Computed values

compound	symmetry	case	functional	remark	result
SiO2/Si(001) (model 3)	-	O atom (bonded to 2 Si at 1.61 to 1.62 Å with an angle of 139°; 3.8 Å from the defect's centre; 3.0 Å into the amorphous SiO2 from the interface) at a Si dangling bond (backed by three Si, a centre of the Pb family) with added Cl (charge 0; 0.2 Å into the Si from the interface) in a stack	HSE	one small model of the interface	q_O (IAO, ground state) -0.92 e
Al	No. 225	pure shear stress on the (001) plane in the [110] direction	r²SCAN	past the first instability in r2SCAN	stored elastic energy under 21% shear deformation 89.0 meV atom⁻¹; stored elastic energy under 22.5% shear deformation 99.1 meV atom⁻¹; stored elastic energy under 24.5% shear deformation 113.2 meV atom⁻¹; stored elastic energy under 28% shear deformation 136.6 meV atom⁻¹
the reaction MoF6* + H* → MoF5* + HF* on Si-terminated Mo3Si(110)	-	-	r2SCAN+rVV10//rev-vdW-DF2	this method puts whole depositions too far uphill	ΔE_rxn (species adsorbed separately) -0.01 eV
Chevrel-type Mo6CdSe8	-	after r2SCAN structural relaxation	LAK	-	vF (Fermi-surface average) 1.55 ×10⁵ m/s
4H-SiC(11-20) with H on all other sites	-	reaction C3H8(g) → CH(CH3)2* + H* (dissociative adsorption; CH(CH3)2 goes to the Si atom and H to the C atom) at two bonded surface atoms (bare Si and bare C), slab model with a 1.07 nm² lateral cell	rev-vdW-DF2//r2SCAN+rVV10	not checked against measurements	energy of adsorption before reaction, with negative values for bound states -0.40 eV; reaction energy relative to the separated reactants -2.24 eV
amorphous InGaZnO_x (In/Ga/Zn molar ratio 2/1/3)	-	O atom (bonded to 2 In and 2 Zn; to 3 In and 2 Zn without the defect; 2.82 Å from the defect) at an O vacancy holding one H (charge +1; as H on metal; the missing O was bonded to 1 In and 2 Zn; nearest metals Zn at 2.0 Å, Zn at 2.2 Å, In at 2.5 Å, Zn at 3.0 Å and In at 3.1 Å)	LAK on r2SCAN geometries	such values missed their lab check; a learned potential made the glass	¹⁷O quadrupole coupling C_Q (eQV_zz/h) -2.32 MHz
Cu_Mo defect in a free-standing 2H-MoS2 monolayer	-	-	HSE	not checked against measurements	neutral defect formation energy E_f with respect to fcc copper and bcc molybdenum 6.47 eV
rutile TiO2 with 2 In for Ti and 1 Mo for Ti in 8 formula units	-	lowest arrangement found, stress-free, space group Imm2	r2SCAN+rVV10	not checked against measurements	computed band-gap energy 2.42 eV
amorphous InGaZnO4 surface with an OH density of 6.9 nm⁻²	-	etch step *Ga + *OH + HF(g) + HF(g) → *Ga-F + HF(g) + H2O(g) (HF turning OH into H2O, with a second HF as the proton's relay, with its F going to Ga), periodic surface cell, 1.16 nm² in area	rev-vdW-DF2//r2SCAN+rVV10	not checked against measurements; a barrierless path may exist; a higher saddle may lie on the way; one patch of a glass that a learned potential made; the saddle covers only a later part of the step; the surface is metastable, as it has a lower form	reaction barrier with respect to the path's starting point 0.06 eV; transition-state energy vs. reactants at infinite separation -1.64 eV; overall barrier height with desorption, max(Ej − Ei) for state j after state i 1.35 eV
YAl3	No. 194	0.2 atomic percent excess aluminum	RPBE + transition-state theory with r2SCAN vibrations	the same calculation in r2SCAN missed its lab check on diffusion in compounds; a lower path may exist	Arrhenius activation energy of the basal-plane mass-transport diffusion coefficient of complete formula units (not a tracer coefficient) at 300 °C 3.30 eV; log10 D of whole formula units (D in cm²/s, net transport, not tracer) at 100 °C, perpendicular to the c axis -46.5; log10 D of whole formula units (D in cm²/s, net transport, not tracer) at 300 °C, perpendicular to the c axis -30.9; log10 D of whole formula units (D in cm²/s, net transport, not tracer) at 400 °C, perpendicular to the c axis -26.6
oxygen vacancy (V_O) in amorphous indium zinc oxide with In:Zn = 1:5	-	150-atom supercell, sample 5	r²SCAN	a learned potential made the glass; not checked against measurements	long-range migration barrier from the lowest-energy site, charge state +2 1.33 eV
the reaction SiI* → I* + Si* on Mo/Si-terminated tetragonal MoSi2(110)	-	-	harmonic transition-state theory on rev-vdW-DF2	this method missed its lab check on barriers; no saddle, as the path falls straight to the products	decadic logarithm of the forward rate coefficient in s⁻¹ at 200 °C 11.9; decadic logarithm of the forward rate coefficient in s⁻¹ at 300 °C 12.0; decadic logarithm of the forward rate coefficient in s⁻¹ at 400 °C 12.0; log10 of the backward rate constant in site⁻¹ s⁻¹ at 300 °C and unit coverages 8.8